Calculated properties

We ran LAK on orthorhombic NiLa (Cmcm) (relaxed using the r2SCAN functional, a the shortest axis and b the longest) and found that its Sharvin conductance per unit area through the (001) plane is 0.756 ×10¹⁵ S/m², its Sharvin conductance per unit area through the (100) plane is 0.620 ×10¹⁵ S/m², its Sharvin conductance per unit area through the (010) plane is 0.442 ×10¹⁵ S/m², its Sharvin conductance per unit area through the (110) plane is 0.608 ×10¹⁵ S/m², its Sharvin conductance per unit area through the (101) plane is 0.719 ×10¹⁵ S/m² and its Sharvin conductance per unit area through the (011) plane is 0.719 ×10¹⁵ S/m².

When orthorhombic Rh5Ge3 (Pbam) (r²SCAN meta-GGA geometry, axes labelled b, a, c from longest to shortest) is calculated with r²SCAN with spin–orbit coupling, the Sharvin conductance per unit area through the (111) plane is 0.373 ×10¹⁵ S/m².

We ran GGA-PBEsol on orthorhombic Cu5K2Te5 (Cmcm) (r2SCAN-optimized geometry with lattice parameters a < b < c) (remark: without dispersion, so weakly bound layers or chains may lie too far apart) and found that its Sharvin conductance per unit area through the (001) plane is 0.0729 ×10¹⁵ S/m², its Sharvin conductance per unit area through the (100) plane is 0.284 ×10¹⁵ S/m², its Sharvin conductance per unit area through the (010) plane is 0.0281 ×10¹⁵ S/m², its Sharvin conductance per unit area through the (110) plane is 0.276 ×10¹⁵ S/m², its Sharvin conductance per unit area through the (101) plane is 0.280 ×10¹⁵ S/m² and its Sharvin conductance per unit area through the (011) plane is 0.0526 ×10¹⁵ S/m².

We ran HSE on orthorhombic Y5Ge4 (Cmce) (crystal structure from r²SCAN, cell edges b, c, a in order of increasing length) and found that its Sharvin conductance per unit area through the (111) plane is 0.250 ×10¹⁵ S/m².

When LaRh2Ge2 (I4/mmm) (r2SCAN structure) is calculated with r²SCAN with spin–orbit coupling, the Sharvin conductance per unit area through the (001) plane is 0.572 ×10¹⁵ S/m², the Sharvin conductance per unit area through the (100) plane is 0.359 ×10¹⁵ S/m², the Sharvin conductance per unit area through the (110) plane is 0.353 ×10¹⁵ S/m², the Sharvin conductance per unit area through the (101) plane is 0.411 ×10¹⁵ S/m² and the Sharvin conductance per unit area through the (111) plane is 0.388 ×10¹⁵ S/m².

We ran GGA-PBEsol on orthorhombic dimagnesium plumbide (Pnma) (r2SCAN-relaxed structure, b < a < c) and found that its Sharvin conductance per unit area through the (111) plane is 0.342 ×10¹⁵ S/m².

When tetragonal yttrium dicarbide (r²SCAN geometry) is calculated with r²SCAN, the Sharvin conductance per unit area through the (001) plane is 0.825 ×10¹⁵ S/m², the Sharvin conductance per unit area through the (100) plane is 0.658 ×10¹⁵ S/m², the Sharvin conductance per unit area through the (110) plane is 0.606 ×10¹⁵ S/m², the Sharvin conductance per unit area through the (101) plane is 0.710 ×10¹⁵ S/m² and the Sharvin conductance per unit area through the (111) plane is 0.648 ×10¹⁵ S/m².

We ran HSE on L21 AlHfPd2 (remark: not checked against measurements; the lattice has imaginary phonons at 295 K in one or more functionals) and found that its Sharvin conductance per unit area through the (001) plane is 0.570 ×10¹⁵ S/m², its Sharvin conductance per unit area through the (110) plane is 0.645 ×10¹⁵ S/m², its Sharvin conductance per unit area through the (111) plane is 0.692 ×10¹⁵ S/m² and its average Sharvin conductance per unit area over all plane orientations is 0.644 ×10¹⁵ S/m².